- BaIrSb2 [R-3m]: r²SCAN+rVV10 absolute value of eQV_zz/h at the iridium nucleus 132 MHz, max. NQR freq. (Ir) 65.8 MHz
- SnCeOS2 [P4/nmm, no. 129]: r2SCAN CIELAB lightness L* 61, CIELAB a* (+ red, − green) -7, b* value -4, CIE 1976 a,b chroma 8
- In(101)–monolayer Bi2Te3 interface: r²SCAN+rVV10 with HSE06 band edges (remark: this method failed a lab check: a barrier's change between two contacts, against spectra) E_c − E_F at the interface -0.915 eV, E_F − E_v at the interface 1.353 eV
- Ba2In2O5 [Ima2], Cr on In's site, site 4b at 0.25 0.56 0.03: r²SCAN with HSE06 band edges (remark: further charges may be stable) (3+/2+) charge transition level above the VBM 0.26 eV
- GaLa3O6 [Cmc21, no. 36], Mg_Ga, in the growth regime where the defect forms most readily: r²SCAN with HSE06 band edges formation energy (E_F = E_g/2) -0.01 eV
- MoCrNiIr [Pmmm]: r²SCAN + SOC m_orb(Mo) for M ∥ b 0.006 μB, m_orb(Ir) for M ∥ b 0.020 μB, Mo orbital moment for magnetization along the a axis -0.009 μB, Cr orbital moment for magnetization along the a axis -0.012 μB
- PdIr2Zr [P4/mmm, no. 123], 193Ir Mössbauer spectroscopy: r2SCAN QS(Ir) 1.38 mm/s, electric field gradient (EFG) V_zz at iridium nuclei 8.53 ×10²¹ V/m², EFG asymmetry (Ir) 0.55
- FeMnGe [P-3m1, no. 164]: r²SCAN + SOC Fe orbital moment for magnetization along the c axis 0.037 μB, Fe orbital moment for magnetization along the a axis 0.046 μB
- Ca2MnAlSe5 [Cmc21]: r2SCAN Ca root mean square displacement (1D RMSD) at 298 K 0.123 Å, Mn root mean square displacement (1D RMSD) at 298 K 0.117 Å, Al root mean square displacement (1D RMSD) at 298 K 0.110 Å, Se root mean square displacement (1D RMSD) at 298 K 0.116 Å
- MgHgSn2P4 [I-4]: r²SCAN+rVV10 electric field gradient (EFG) V_zz at mercury nuclei 3.26 ×10²¹ V/m², EFG asymmetry (Hg) 0.00
- AlBa3O5 [I4/mcm, no. 140]: HSE06 maximum absolute site-projected moment within O spheres 0.84 μB
- Sc2ZrGa2 [P4/mbm]: r2SCAN asymptotic Curie temperature 141 K
- IrTa2B2 [Immm, no. 71], 193Ir Mössbauer spectroscopy: r2SCAN QS(Ir) 1.34 mm/s, electric field gradient (EFG) V_zz at iridium nuclei 8.29 ×10²¹ V/m², EFG asymmetry (Ir) 0.56
- Na4InIr3S8 [R-3m]: r2SCAN absolute value of eQV_zz/h at the iridium nucleus 202 MHz, max. NQR freq. (Ir) 101 MHz
- a-Si–La–O (27 at.% Si, 7.6 at.% La and 65.4 at.% O): r²SCAN+U with HSE06's shift (remark: a learned potential made the glass) computed Tauc-plot optical bandgap 6.561 eV, index of refraction at 633 nm 1.621
- Mn5Co6Ru [Cmmm]: r²SCAN + SOC m_orb(Ru) for M ∥ b 0.013 μB, Ru orbital moment for magnetization along the c axis 0.009 μB
- Ca4CN4 [Pnma, no. 62], calculated at 300 K: r2SCAN percent 4-phonon contribution to τ⁻¹ of heat-carrying phonons 14, Wigner coherence term as a percentage of total κ_L 16
- ZnMg2Te3 [Cc, no. 9]: r²SCAN+rVV10 and r²SCAN hole effective mass including the polaron correction 0.90 m_0
- V2MnBaO8 [C2/m, no. 12]: r²SCAN + SOC Mn orbital moment for magnetization along [−0.47 0 1] -0.017 μB, Mn orbital moment for magnetization along [302] -0.017 μB
- In4Sb2S9 [P-3c1], electrons: HSE06 + SOC maximum PF/τ at room temperature 18 ×10¹⁰ W/(m K² s), maximum PF/τ at 600 K 37 ×10¹⁰ W/(m K² s), maximum PF/τ at 900 K 52 ×10¹⁰ W/(m K² s)
- BeIr3Ce2 [R-3m, no. 166]: r2SCAN electric field gradient (EFG) V_zz at iridium nuclei 41.9 ×10²¹ V/m², EFG asymmetry (Ir) 0.43, absolute value of eQV_zz/h at the iridium nucleus 826 MHz, max. NQR freq. (Ir) 426 MHz
- ULi4O5 [I4/m, no. 87], Nb_U, in the growth regime where the defect forms most readily: r²SCAN with HSE06 band edges formation energy (E_F = E_g/2) 0.60 eV
- cubic ZrN(100) grown on cubic In2O3(100): r²SCAN+rVV10 interface dipole -2.92 eV
- AlGaInSb3 [Imm2, no. 44], hole transport: r²SCAN + SOC (remark: The undoped crystal's own electrons and holes change the coefficient by 10 μV/K or more up to 10¹⁸ per cm³ at 600 K and up to 10¹⁹ at 900 K, and the second set's often at heavier doping and lower temperature too. Those values, of which some even have their sign reversed, hang on the gap, and on giving electrons and holes the same relaxation time. r2SCAN usually makes a gap too narrow. HSE06 gives these bands a gap of 0.72 eV) Seebeck coefficient (1e+21 cm⁻³ doping, 600 K) 51 μV K⁻¹